Calculated properties

1. Ba2Pd4ZnAs3 in P-4m2, Cu substituting for Pd (site 2 of 3), 1 in 16: DFT-PBEsol DOS near EF (about ±0.4 eV) 0.475 states/eV per atom
2. LaGa6Al in P4/mmm, Hg substituting for Ga (next to 2 Al and 3 Ga), 1 in 24: DFT-r2SCAN DOS near EF (about ±0.4 eV) 0.326 states/eV per atom